Computed values

HSE06 with spin-orbit coupling run on Zn3BeTe4 in Pmn21 finished: HSE06 band gap reduction due to spin-orbit coupling = 0.28 eV
HSE06 with spin-orbit coupling run on LuHf2Pt3Sn2Bi in Cmc21 finished: HSE06 band gap reduction due to spin-orbit coupling = 0.00 eV